Computed values

compound  space group  theory  average volume per atom [A^3/atom]
Mg5ZnO6  C2/m  MACE-MPA-0 (machine-learned potential)  9.7